{"formula": "one N atom replacing one O atom in a-InGaZnO₄", "case": "at an O site originally bonded to Zn at 1.91 Å, In at 2.16 Å, In at 2.16 Å, In at 2.29 Å", "xc": "HSE06 (relaxed in HSE06)", "remark": "a learned potential made the glass; not checked against measurements, and a related check on crystals missed; one site in one model", "effective Hubbard correlation energy U of the defect [eV]": 0.33}